crystal, system, method, remark, result
"H atom transfer from adsorbed MoO(OH)Cl2 to the Si-terminated Mo5Si3(110) surface, leaving MoO2Cl2*", -, harmonic transition-state theory on rev-vdW-DF2, this method missed its lab check on barriers; a bond is so stretched that an adsorbate may be little more than its pieces, "log10(k1/s⁻¹), forward step, T = 200 °C -0.1; log10(k1/s⁻¹), forward step, T = 300 °C 2.2; log10(k1/s⁻¹), forward step, T = 400 °C 3.9"
reaction Mo((CH3)3CN)2(N(CH3)2)2* → Mo((CH3)3CN)(N(CH3)2)2* + (CH3)3CN* on Mo(110) precovered with 2.3 (CH3)3CN per nm², 1.75 nm² of surface per periodic cell, harmonic transition-state theory on r2SCAN+rVV10//rev-vdW-DF2, "the same calculation in rev-vdW-DF2 missed its lab check on clean surfaces' barriers; may be too fast, as any rise to the separated fragments isn't counted", "log10(k1/s⁻¹), forward step, T = 200 °C 3.1; log10(k1/s⁻¹), forward step, T = 300 °C 4.8; log10(k1/s⁻¹), forward step, T = 400 °C 6.0"
reaction Rh(EtCp)(chd)* → Rh(cyclo[C(CHCH3)CHCHCHCH])(chd)* + H* on Rh(211), "chd: 1,3-cyclohexadiene", harmonic transition-state theory on optB88-vdW//rev-vdW-DF2, "the same calculation in rev-vdW-DF2 missed its lab check on barriers; an adsorbate's ring lies on the surface, and has nearly left its metal", "log10(k1/s⁻¹), forward step, T = 200 °C 5.8; log10(k1/s⁻¹), forward step, T = 300 °C 7.1; log10(k1/s⁻¹), forward step, T = 400 °C 8.0; log10(k_rev/s⁻¹) at 300 °C, per site at unit coverages -5.1"
dissociation of Ti(CH3)Cl3* into Ti(CH3)Cl2* and Cl* on the Si-terminated C54 TiSi2(111) surface precovered with 5.9 I atoms/nm², 1.36 nm² of surface per periodic cell, harmonic transition-state theory on rev-vdW-DF2, "this method missed its lab check on clean surfaces' barriers; an adsorbed state may be short-lived; the layer has a lower arrangement that the search missed; may be too fast, as any rise to the separated fragments isn't counted", "log10(k1/s⁻¹), forward step, T = 200 °C 7.6; log10(k1/s⁻¹), forward step, T = 300 °C 8.3; log10(k1/s⁻¹), forward step, T = 400 °C 8.8"
reaction Ru(CH2CHCHCH2)(PhEt)* → Ru(CH2CHCHCH2)* + PhEt* on Ru(10-15) precovered with 1.2 PhEt per nm², "1.69 nm² cell, PhEt: ethylbenzene", harmonic transition-state theory on optB88-vdW//rev-vdW-DF2, "the same calculation in rev-vdW-DF2 missed its lab check on clean surfaces' barriers; an adsorbate's ring lies on the surface, and has nearly left its metal; the barrier may be too high, as the path starts above the reactants' lowest state; the saddle has no imaginary mode on a rigid slab; may be too fast, as any rise to the separated fragments isn't counted", "log10(k1/s⁻¹), forward step, T = 200 °C 4.5; log10(k1/s⁻¹), forward step, T = 300 °C 6.0; log10(k1/s⁻¹), forward step, T = 400 °C 7.0"
"Al(CH3)2Cl(ads) → Al(CH3)Cl(ads) + CH3(ads) on RhAl(110) (Al/Rh termination, Al precoverage 15.8 nm⁻²)", 1.01 nm² of surface per periodic cell, harmonic transition-state theory on rev-vdW-DF2, "this method missed its lab check on clean surfaces' barriers; the surface itself rearranges; may be too fast, as any rise to the separated fragments isn't counted", "log10(k1/s⁻¹), forward step, T = 200 °C 12.3; log10(k1/s⁻¹), forward step, T = 300 °C 12.4; log10(k1/s⁻¹), forward step, T = 400 °C 12.4; log₁₀ of the surface reaction probability per collision from the gas phase at 300 °C 0.0"
reaction RuCp2* → Ru(cyclo[CCHCHCHCH])(Cp)* + H* on Al-terminated RuAl(100) precovered with 6.2 CH3 per nm², 1.61 nm² of surface per periodic cell, harmonic transition-state theory on rev-vdW-DF2, "this method missed its lab check on clean surfaces' barriers; may be too fast, as any rise to the separated fragments isn't counted", "log10(k1/s⁻¹), forward step, T = 200 °C -1.6; log10(k1/s⁻¹), forward step, T = 300 °C 0.9; log10(k1/s⁻¹), forward step, T = 400 °C 2.7; log10 of the reactive sticking probability at 300 °C, assuming no blocking by the layer -10.5"
"Cu–ring bond cleavage in adsorbed Cu(cyclo[CCHCHCHCH]) on Cu(111), giving Cu* and cyclo[CCHCHCHCH]*", -, harmonic transition-state theory on RPBE//rev-vdW-DF2, "an adsorbate's ring lies on the surface, and has nearly left its metal", "log10(k1/s⁻¹), forward step, T = 200 °C 6.1; log10(k1/s⁻¹), forward step, T = 300 °C 7.2; log10(k1/s⁻¹), forward step, T = 400 °C 8.0"
SiFI3* dissociation to SiI3* and F* on Mo/Si-terminated t-MoSi2(110), -, harmonic transition-state theory on rev-vdW-DF2, this method missed its lab check on barriers; the saddle has no imaginary mode on a rigid slab; it probably has a faster way to split; an earlier saddle may be higher, "log10(k1/s⁻¹), forward step, T = 200 °C 6.3; log10(k1/s⁻¹), forward step, T = 300 °C 7.5; log10(k1/s⁻¹), forward step, T = 400 °C 8.3; log10(k_rev/s⁻¹) at 300 °C, per site at unit coverages 9.3; log₁₀ of the surface reaction probability per collision from the gas phase at 300 °C 0.0"
CH3C(CH)(O)O(ads) → CH3C(C)(O)O(ads) + H(ads) on the Ir(100) surface, -, harmonic transition-state theory on rev-vdW-DF2, this method missed its lab check on barriers, "log10(k1/s⁻¹), forward step, T = 200 °C 6.4; log10(k1/s⁻¹), forward step, T = 300 °C 7.6; log10(k1/s⁻¹), forward step, T = 400 °C 8.5; log10(k_rev/s⁻¹) at 300 °C, per site at unit coverages 7.1"
reaction NiCp(NO)* → Ni(cyclo[CCHCHCHCH])(NO)* + H* on Al/Ni-terminated NiAl(110) precovered with 3.0 (Cp) per nm², 1.64 nm² of surface per periodic cell, harmonic transition-state theory on RPBE//rev-vdW-DF2, "may be too fast, as any rise to the separated fragments isn't counted; the reactant is unbound in this method, so this means little", "log10(k1/s⁻¹), forward step, T = 200 °C -6.8; log10(k1/s⁻¹), forward step, T = 300 °C -3.4; log10(k1/s⁻¹), forward step, T = 400 °C -0.9"
the reaction NH* + O* → OH* + N* on Al/Cu-terminated η2-CuAl(001) (axes b < c < a), -, harmonic transition-state theory on rev-vdW-DF2, this method missed its lab check on barriers, "log10 of the forward rate constant in s⁻¹ at 200 °C, per site at unit coverages -1.4; log10 of the forward rate constant in s⁻¹ at 300 °C, per site at unit coverages 1.0; log10 of the forward rate constant in s⁻¹ at 400 °C, per site at unit coverages 2.7; log10(k_rev/s⁻¹) at 300 °C, per site at unit coverages 6.2"
reaction Al(CH3CH(CH2)CH3)* → Al* + CH3CH(CH2)CH3* on Al/Cu-terminated θ-CuAl2(101), -, harmonic transition-state theory on RPBE//rev-vdW-DF2, -, "log10(k1/s⁻¹), forward step, T = 200 °C 2.2; log10(k1/s⁻¹), forward step, T = 300 °C 4.0; log10(k1/s⁻¹), forward step, T = 400 °C 5.2; log10(k_rev/s⁻¹) at 300 °C, per site at unit coverages 5.9"
the reaction NH2* → NH* + H* on Al-terminated Ni2Al3(10-11), -, harmonic transition-state theory on r2SCAN+rVV10//rev-vdW-DF2, the same calculation in rev-vdW-DF2 missed its lab check on barriers, "log10(k1/s⁻¹), forward step, T = 200 °C -2.2; log10(k1/s⁻¹), forward step, T = 300 °C 0.5; log10(k1/s⁻¹), forward step, T = 400 °C 2.5; log10(k_rev/s⁻¹) at 300 °C, per site at unit coverages -1.5"
the reaction Hf(N(CH3)2)(NH2)(Cp)* → Hf(HN(CH3)2)Cp(NH)* on Hf/N-terminated HfN(100), -, harmonic transition-state theory on optB88-vdW//rev-vdW-DF2, the same calculation in rev-vdW-DF2 missed its lab check on barriers, "log10(k1/s⁻¹), forward step, T = 200 °C -7.8; log10(k1/s⁻¹), forward step, T = 300 °C -4.1; log10(k1/s⁻¹), forward step, T = 400 °C -1.5; 300 °C reverse rate constant, log10(k/s⁻¹) 7.6"
"surface step Al(CH3CH(CH2)CH3)Cl2* → AlCl2* + CH3CH(CH2)CH3* on ZrAl3(110) (D023 structure, Al-terminated)", -, harmonic transition-state theory on RPBE//rev-vdW-DF2, -, "log10(k1/s⁻¹), forward step, T = 200 °C 7.5; log10(k1/s⁻¹), forward step, T = 300 °C 8.4; log10(k1/s⁻¹), forward step, T = 400 °C 9.0; log10(k_rev/s⁻¹) at 300 °C, per site at unit coverages 8.5; log₁₀ of the surface reaction probability per collision from the gas phase at 300 °C -1.9"
CoCl2* → CoCl* + Cl* step on Si-terminated CoSi2(111) at a N(CH3)2 precoverage of 3.6 nm⁻², 1.12 nm² of surface per periodic cell, harmonic transition-state theory on RPBE//rev-vdW-DF2, "the layer rearranges into a higher form than its reference, and a lower one may exist", "log10(k1/s⁻¹), forward step, T = 200 °C 9.8; log10(k1/s⁻¹), forward step, T = 300 °C 10.4; log10(k1/s⁻¹), forward step, T = 400 °C 10.8; log10(k_rev/s⁻¹) at 300 °C, per site at unit coverages 3.1; log10 of the reactive sticking probability at 300 °C, assuming no blocking by the layer 0.0"
HI(ads) → H(ads) + I(ads) on Co/Si-terminated CoSi(100) with a preadsorbed I coverage of 6.0 nm⁻², 1.17 nm² of surface per periodic cell, harmonic transition-state theory on r2SCAN+rVV10//rev-vdW-DF2, the same calculation in rev-vdW-DF2 missed its lab check on clean surfaces' barriers; the slab's lower magnetic state isn't used, "log10(k1/s⁻¹), forward step, T = 200 °C 5.6; log10(k1/s⁻¹), forward step, T = 300 °C 6.8; log10(k1/s⁻¹), forward step, T = 400 °C 7.7; log10(k_rev/s⁻¹) at 300 °C, per site at unit coverages 6.3; log10 of the reactive sticking probability at 300 °C, assuming no blocking by the layer -4.9"
SiHI3* → SiI3* + H* on Si-terminated ZrSi2(021) (c < a < b), -, harmonic transition-state theory on RPBE//rev-vdW-DF2, "the path may rise further; only an estimate, as no saddle converged; the reactant is unbound in this method, so this means little", "log10(k1/s⁻¹), forward step, T = 200 °C 13.0; log10(k1/s⁻¹), forward step, T = 300 °C 13.1; log10(k1/s⁻¹), forward step, T = 400 °C 13.1"